DFT results

formula & system & functional & remark & result \\
\hline
6-cation-layer rutile (P42/mnm) GeO2(110) slab in vacuum & 2×1 cell, bare, doped with 2 N for O and 1 O vacancy per 36 Å² cell, dopants in the middle layers & one-shot HSE06 on r2SCAN+rVV10 orbitals and geometries & not checked against measurements; the k-mesh can miss a band edge & two-surface average ionization energy (IE) 8.82 eV; E_ea averaged over the two sides 5.88 eV; calculated bandgap (counting any surface states) 2.94 eV \\
a free-standing (011) film of 8 cation layers cut from monoclinic (P21/c) Hf0.5Zr0.5O2 & Hf and Zr in alternate planes, with 1 NH3 taken up on each face per 38 Å² cell & r2SCAN+rVV10 & the same calculation in HSE06 missed its lab check; sensitive to the arrangement of H; the k-mesh can miss a band edge & ionization energy from the bulk VBM at the surface with the higher vacuum level 6.15 eV; IP (bulk VBM, lower-vacuum-level side) 6.12 eV \\
free-standing ZrO2 slab (parent phase: polar orthorhombic Pca21, orientation: (010), cation layers: 6) & polar axis along c, 2×1 cell, no passivation, 1 Zr replaced by Sr with 1 vacant O site(s) per 54 Å² cell, dopants in the middle layers & one-shot HSE06 on r2SCAN+rVV10 orbitals and geometries & not checked against measurements; the k-mesh can miss a band edge & ionization energy (IE) on the side with the higher vacuum energy 8.76 eV; ionization energy of the surface with the lower vacuum level 7.57 eV; electron affinity E_ea of the termination with the higher vacuum energy 4.25 eV; electron affinity (E_vac − E_C), lower-E_vac surface 3.06 eV; calculated bandgap (counting any surface states) 4.51 eV \\
free-standing Hf0.5Zr0.5O2 slab (parent phase: polar orthorhombic Pca21, orientation: (100), cation layers: 6) & polar axis c, Hf and Zr in alternate planes, 1×2 cell, bare, doped with 1 Y for Hf and 1 interstitial H per 51 Å² cell, dopants in the second cation layer at the face with the lower vacuum level before doping & one-shot HSE06 on r2SCAN+rVV10 orbitals and geometries & not checked against measurements; includes a move of the H to the surface; the k-mesh can miss a band edge & IP (face with the higher vacuum level prior to doping) 8.36 eV; ionization potential, face with the lower vacuum level before doping 6.67 eV; EA, face with the higher undoped vacuum level 3.81 eV; electron affinity at the face with the lower vacuum level before doping 2.12 eV; calculated bandgap (counting any surface states) 4.55 eV \\
freestanding (-111)-oriented monoclinic Hf0.5Zr0.5O2 (P21/c) thin film with a thickness of 6 cation layers & alternate Hf and Zr planes, no passivation, 1 Mg for Hf and 1 V_O per 44 Å² of cell area, dopants in the innermost layers & one-shot HSE06 on r2SCAN+rVV10 orbitals and geometries & not checked against measurements; the k-mesh can miss a band edge & ionization energy (IE) on the side with the higher vacuum energy 7.59 eV; ionization energy of the surface with the lower vacuum level 7.41 eV; electron affinity E_ea of the termination with the higher vacuum energy 2.83 eV; electron affinity (E_vac − E_C), lower-E_vac surface 2.66 eV; calculated bandgap (counting any surface states) 4.76 eV \\
free-standing Hf0.5Zr0.5O2 slab (parent phase: polar orthorhombic Pca21, orientation: (100), cation layers: 6) & polar axis c, Hf and Zr in alternate planes, 1×2 cell, bare, doped with 1 La for Hf and 1 F for O per 51 Å² cell, dopants in the middle layers & one-shot HSE06 on r2SCAN+rVV10 orbitals and geometries & not checked against measurements; the k-mesh can miss a band edge & IP (face with the higher vacuum level prior to doping) 8.26 eV; ionization potential, face with the lower vacuum level before doping 8.41 eV; EA, face with the higher undoped vacuum level 2.88 eV; electron affinity at the face with the lower vacuum level before doping 3.04 eV; calculated bandgap (counting any surface states) 5.38 eV \\
free-standing ZrO2 slab (parent phase: polar orthorhombic Pca21, orientation: (101), cation layers: 8) & bulk P along [001], NH-substituted surfaces (1 O replaced per 37 Å² on each) & r2SCAN+rVV10 & the same calculation in HSE06 missed its lab check; it may have no barrier to the lower form; sensitive to the arrangement of H; only metastable; the k-mesh can miss a band edge & ionization energy from the bulk VBM at the negative polar surface 6.99 eV \\
freestanding (100) film of cubic-phase CeO2 (fluorite, space group Fm-3m) with a thickness of 4 cation layers & zero adsorbate coverage & HSE06 on r2SCAN+rVV10 geometries & this method missed its lab check; the k-mesh can miss a band edge & ionisation energy I from bulk E_v (mean of top and bottom faces) 8.25 eV \\
freestanding (-111)-oriented monoclinic ZrO2 (P21/c) thin film with a thickness of 6 cation layers & bare surfaces, 1 Sn at Zr sites per 44 Å² cell, dopants in the surface cation layer & one-shot HSE06 on r2SCAN+rVV10 orbitals and geometries & not checked against measurements; the k-mesh can miss a band edge & ionisation energy at the face closer to the dopants 7.66 eV; ionization energy (IE) on the side opposite the dopants 7.60 eV; E_EA at the dopant-side face 2.94 eV; electron affinity of the far surface 2.88 eV; calculated bandgap (counting any surface states) 4.72 eV \\
a free-standing (001) film of 6 cation layers cut from antipolar orthorhombic (Pbca) ZrO2 & indexed on a 10.1 × 5.3 × 5.1 Å cell, bare, doped with 2 Al for Zr and 1 O vacancy per 53 Å² cell, dopants in the middle layers & one-shot HSE06 on r2SCAN+rVV10 orbitals and geometries & not checked against measurements; the doped film is only metastable; the k-mesh can miss a band edge & ionization energy (IE) on the side with the higher vacuum energy 7.85 eV; ionization energy of the surface with the lower vacuum level 7.51 eV; electron affinity E_ea of the termination with the higher vacuum energy 3.05 eV; electron affinity (E_vac − E_C), lower-E_vac surface 2.71 eV; calculated bandgap (counting any surface states) 4.80 eV \\
6-cation-layer free-standing (10-10) slab of hexagonal wurtzite ZnO (P63mc) & bare 2×1 supercell of 34 Å² with 1 Ca substituting for Zn, dopants in the surface cation layer & r2SCAN+rVV10 & not checked against measurements; the k-mesh can miss a band edge & ionisation energy at the face closer to the dopants 3.89 eV; ionization energy (IE) on the side opposite the dopants 5.93 eV; E_EA at the dopant-side face 2.75 eV; electron affinity of the far surface 4.79 eV; calculated bandgap (counting any surface states) 1.14 eV \\
free-standing HfO2 slab (parent phase: polar orthorhombic Pca21, orientation: (100), cation layers: 6) & polar axis c, 1×2 cell, bare, doped with 1 N for O and 1 F for O per 51 Å² cell, dopants in the middle layers & one-shot HSE06 on r2SCAN+rVV10 orbitals and geometries & not checked against measurements; the doped film is only metastable; the k-mesh can miss a band edge & ionization energy (IE) on the side with the higher vacuum energy 8.40 eV; ionization energy of the surface with the lower vacuum level 8.28 eV; electron affinity E_ea of the termination with the higher vacuum energy 3.03 eV; electron affinity (E_vac − E_C), lower-E_vac surface 2.91 eV; calculated bandgap (counting any surface states) 5.37 eV \\